Simulation summary

With HSE06 on r²SCAN geometries, we obtain for a Ga atom (bonded to 4 O; 3.37 Å from the defect) at an O vacancy holding one H (charge +1; as H on metal; the missing O was bonded to 3 Ga; nearest metals Ga at 1.8 Å, Ga at 2.0 Å, Ga at 2.9 Å, Ga at 3.0 Å and Ga at 3.4 Å) in amorphous Ga2O3 (remark: such values missed their lab check; a learned potential made the glass) a quadrupole coupling C_Q of ⁷¹Ga of -17.4 MHz.

Calculations on a Zn atom (neighbours O at 1.91, 1.94, 1.96 and 2.37 Å; nearest metal Zn at 2.72 Å; 3.84 Å from the defect) at an O vacancy holding one H (charge 0; as H on metal; the missing O was bonded to 3 In and 1 Zn; nearest metals Zn at 1.9 Å, In at 2.5 Å, Zn at 2.6 Å, In at 2.6 Å and In at 2.8 Å) in amorphous phase of In-Ga-Zn-O with 5:1:6 cation stoichiometry with LAK on r²SCAN geometries (remark: a learned potential made the glass; the structure isn't a minimum in HSE06; it may ionize in a larger cell; this form is never the stable one in HSE06) yield a net s spin on the atom (in its PAW sphere) of 0.026 electrons, a net p spin on the atom (in its PAW sphere) of 0.024 electrons and a net d spin on the atom (in its PAW sphere) of 0.007 electrons.

Calculations on the reaction Rh(hfac)* + O* → Rh* + CF3C(O)2CHC(CF3)O* on Rh(211) (hfac: hexafluoroacetylacetonate) with r²SCAN+rVV10//rev-vdW-DF2 (remark: this method puts whole depositions too far uphill; the slab's lower magnetic state isn't used) yield a reaction energy (each species adsorbed separately) of 0.63 eV.

With r2SCAN meta-GGA, we obtain for Mo at the Ga position in zinc blende gallium monophosphide (F-43m, no. 216) (defect charge of -1) a displacement of Mo from the lattice site of 0.00 Å.

With HSE06 on r²SCAN geometries, we obtain for a Zn atom (bonded to 4 O at 1.91 to 2.09 Å) in low-density amorphous InGaZnO<sub>4</sub> (5.53 g/cm³) (melt-quench model no. 3, without defects) (remark: such values missed their lab check; a learned potential made the glass; the sign means little, as η is near 1) a quadrupole coupling C_Q of ⁶⁷Zn of 28.4 MHz.

Calculations on Mo growth on Mo(110) by thermal ALD, half-cycle A: MoO<sub>2</sub>Cl<sub>2</sub>, half-cycle B: CH<sub>3</sub>CH<sub>2</sub>OH (doses: 10 Pa for 2 s then 100 Pa for 10 s, with 5 s purges) with a mean-field microkinetic model on optB88-vdW//rev-vdW-DF2 (worse than guessing on published processes) (remark: this model missed its lab check; saturation is unsure, as dense layers rebuild the surface; no growth of Mo; that may be false, as this functional puts deposition too far uphill; not yet steady) yield a net Mo growth per cycle (100 °C) of 0.00 atoms/nm².

Calculations on an ordered monolayer of the carboxylic acid C13H23F3O2 (R-COOH → RCOO* + H*, R = 12,12,12-trifluorododecyl, H* on a surface anion) on bare α-Al2O3(0001) (3.83 molecules per nm², 3 per cell) with rev-vdW-DF2 (remark: includes a rearrangement of the surface; a surface atom has sunk, which raises the work function, and another form may be as low) yield a number of gauche bonds in the tails of 0 per cell, a mean number of bonds to the surface of 1 per molecule and a mean bond length from the molecule's O to the surface's Al of 1.81 Å.

Calculations on CCHCHCHCCHC on Ru(10-11) with RPBE//rev-vdW-DF2 (remark: the same calculation in rev-vdW-DF2 missed its lab check) yield a formation energy (against CH4(g) and H2(g)) of 7.89 eV.

Calculations on Ti-substituted Pbca HfO<sub>2</sub> (antipolar orthorhombic), Ti/(all cations) = 6.25% (+3% biaxial strain relative to the polar phase's (001) plane, lowest-energy orientation for this phase, one Hf<sub>30</sub>Ti<sub>2</sub>O<sub>64</sub> SQS cell) with r²SCAN+rVV10 yield a volume per cation site of 33.63 Å³ and a mean in-plane stress (positive if tensile) of 11.9 GPa.

Calculations on the reaction HfCl4 → HfCl3* + Cl* at a full inhibitor layer of bis(dimethylamino)dimethylsilane (bound by SiMe2(NMe2)2 → SiC4H12N* + C2H6N*; 1.3 per nm²) on clean W(110) (supercell area of 1.48 nm²) with optB88-vdW//r²SCAN+rVV10 (remark: not checked against measurements; the inhibitors move aside, over an unknown barrier) yield a reaction energy (from the separated reactants to the adsorbed products) of -0.82 eV.

With RPBE on r²SCAN geometries, we obtain for Ca replacing Ta at the coherent twin interface with (112) twin plane in cubic elemental tantalum (Im-3m, no. 229) (after a lateral shift from the ideal structure) (remark: not checked against measurements; the reference site may not be converged) a segregation energy (on the site nearest the fault plane, negative if bound) of -0.227 eV.

With CCSD(T)//ωB97X-D3(BJ), we obtain for the gas-phase dissociative electron attachment e⁻ + TaF → Ta⁻ + F (remark: not checked against measurements; includes a large, rough spin-orbit shift; spin-contaminated; an atom's spin-orbit lowering may be too small) a thermochemical threshold energy at 0 K of 6.02 eV.